Simulation summary

Task: estimate the r2SCAN+rVV10 result for ordered Hg₀.₅Cd₀.₅Te₀.₅Se₀.₅ (R3m, no. 160).
Answer: equilibrium crystal shape (ECS) elongation 1.02, Wulff shape flatness 1, Wulff area fraction of the main facet family 51 %, average surface energy γ_avg of the Wulff particle 0.32 J m-2, energy of formation of a 5 nm nanocrystal -0.319 eV/atom and equilibrium morphology sphericity 0.90

Task: estimate the r²SCAN result for Gd3Bi2O8 (Cm).
Answer: equilibrium crystal shape (ECS) elongation 1.06, Wulff shape flatness 1.184, average surface energy γ_avg of the Wulff particle 0.60 J m-2, energy of formation of a 5 nm nanocrystal -2.520 eV/atom and equilibrium morphology sphericity 0.91

Q: What does r2SCAN+rVV10 give for Y₇SbS₅ (Cmcm, no. 63)?
A: The equilibrium crystal shape (ECS) elongation is 1.12, the Wulff shape flatness is 1.04, the Wulff area fraction of the main facet family is 48 %, the average surface energy γ_avg of the Wulff particle is 1.01 J m-2, the energy of formation of a 5 nm nanocrystal is -1.811 eV/atom and the equilibrium morphology sphericity is 0.89.

Q: What does r²SCAN give for YNiBC (P4/nmm)?
A: The equilibrium crystal shape (ECS) elongation is 1, the Wulff shape flatness is 1.097, the average surface energy γ_avg of the Wulff particle is 1.55 J m-2, the energy of formation of a 5 nm nanocrystal is -0.445 eV/atom and the equilibrium morphology sphericity is 0.88.

Q: What does r2SCAN+rVV10 give for Li2TeCl6 (P-31m)?
A: The equilibrium crystal shape (ECS) elongation is 1, the Wulff shape flatness is 2.28, the Wulff area fraction of the main facet family is 41 %, the average surface energy γ_avg of the Wulff particle is 0.17 J m-2, the energy of formation of a 5 nm nanocrystal is -1.347 eV/atom and the equilibrium morphology sphericity is 0.85.

Q: What does r2SCAN+U give for beta-Mn2V2O7 (C2/m)?
A: The equilibrium crystal shape (ECS) elongation is 1.124, the Wulff shape flatness is 1.17, the Wulff area fraction of the main facet family is 38 %, the average surface energy γ_avg of the Wulff particle is 0.64 J m-2, the energy of formation of a 5 nm nanocrystal is -2.263 eV/atom and the equilibrium morphology sphericity is 0.91.

Task: estimate the r2SCAN+rVV10 result for AgGa₅Se₈ (P-42m, no. 111).
Answer: equilibrium crystal shape (ECS) elongation 1, Wulff shape flatness 1.585, Wulff area fraction of the main facet family 35 %, average surface energy γ_avg of the Wulff particle 0.54 J m-2, energy of formation of a 5 nm nanocrystal -0.528 eV/atom and equilibrium morphology sphericity 0.91

Q: What does r²SCAN give for La₂MgRhO₆ (P2₁/c, no. 14)?
A: The equilibrium crystal shape (ECS) elongation is 1.03, the Wulff shape flatness is 1.03, the Wulff area fraction of the main facet family is 28 %, the average surface energy γ_avg of the Wulff particle is 1.411 J m-2, the energy of formation of a 5 nm nanocrystal is -2.656 eV/atom and the equilibrium morphology sphericity is 0.94.

Q: What does r²SCAN give for Fe3Co4 (I4/mmm)?
A: The equilibrium crystal shape (ECS) elongation is 1, the Wulff shape flatness is 1.03, the Wulff area fraction of the main facet family is 41 %, the average surface energy γ_avg of the Wulff particle is 2.771 J m-2, the energy of formation of a 5 nm nanocrystal is 0.058 eV/atom and the equilibrium morphology sphericity is 0.95.

Task: estimate the r²SCAN result for ZrVSi (P4/nmm, no. 129).
Answer: equilibrium crystal shape (ECS) elongation 1, Wulff shape flatness 1.06, average surface energy γ_avg of the Wulff particle 2.298 J m-2, energy of formation of a 5 nm nanocrystal -0.514 eV/atom and equilibrium morphology sphericity 0.95

Task: estimate the r2SCAN+rVV10 result for ordered HgTe₀.₂₅Se₀.₇₅ (Pmn2₁, no. 31).
Answer: equilibrium crystal shape (ECS) elongation 1.47, Wulff shape flatness 1.011, average surface energy γ_avg of the Wulff particle 0.28 J m-2, energy of formation of a 5 nm nanocrystal -0.135 eV/atom and equilibrium morphology sphericity 0.92

Q: What does r2SCAN+rVV10 give for Ti₅Te₄ (I4/m, no. 87)?
A: The equilibrium crystal shape (ECS) elongation is 2.25, the Wulff shape flatness is 1, the Wulff area fraction of the main facet family is 67 %, the average surface energy γ_avg of the Wulff particle is 0.655 J m-2, the energy of formation of a 5 nm nanocrystal is -0.666 eV/atom and the equilibrium morphology sphericity is 0.83.

Q: What does r²SCAN give for Sc₉Al₃O₂ (P-3m1, no. 164)?
A: The equilibrium crystal shape (ECS) elongation is 1.01, the Wulff shape flatness is 1, the Wulff area fraction of the main facet family is 38 %, the average surface energy γ_avg of the Wulff particle is 1.34 J m-2, the energy of formation of a 5 nm nanocrystal is -0.988 eV/atom and the equilibrium morphology sphericity is 0.94.

Task: estimate the r²SCAN result for TbRh₃Sn₂ (P-3m1, no. 164).
Answer: equilibrium crystal shape (ECS) elongation 1, Wulff shape flatness 1.323, Wulff area fraction of the main facet family 61 %, average surface energy γ_avg of the Wulff particle 1.10 J m-2, energy of formation of a 5 nm nanocrystal -0.549 eV/atom and equilibrium morphology sphericity 0.91

Q: What does r2SCAN+rVV10 give for Hf₅CuSb₃ (P6₃/mcm, no. 193)?
A: The equilibrium crystal shape (ECS) elongation is 1.14, the Wulff shape flatness is 1, the Wulff area fraction of the main facet family is 52 %, the average surface energy γ_avg of the Wulff particle is 1.599 J m-2, the energy of formation of a 5 nm nanocrystal is -0.324 eV/atom and the equilibrium morphology sphericity is 0.94.

Task: estimate the r²SCAN result for Sc2BiS (R-3m).
Answer: equilibrium crystal shape (ECS) elongation 1.05, Wulff shape flatness 1, Wulff area fraction of the main facet family 100 %, average surface energy γ_avg of the Wulff particle 0.45 J m-2, energy of formation of a 5 nm nanocrystal -1.301 eV/atom and equilibrium morphology sphericity 0.81